Q: What does r²SCAN+rVV10 give for tetragonal (P42/nmc) Hf0.5Zr0.5O2 with Te on 6.25% of the cation sites (stress-free, one quasi-random Hf15Zr15Te2O64 cell) (remark: not checked against measurements)?
A: The shortest lattice parameter of the pseudocubic cell is 5.091 Å, the middle pseudocubic lattice parameter is 5.093 Å and the longest pseudocubic lattice parameter is 5.222 Å.